Calculated properties

HSE06 hybrid DFT predicts that an interstitial H2O (molecular or as 2 OH) in low-density amorphous InGaZnO4 (ρ = 5.53 g/cm³) (remark: a learned potential made the glass; not checked against measurements, and a related check on crystals missed) has a standard deviation over sites neighbouring voids of the molecule → 2 OH dissociation energy of 0.37 eV.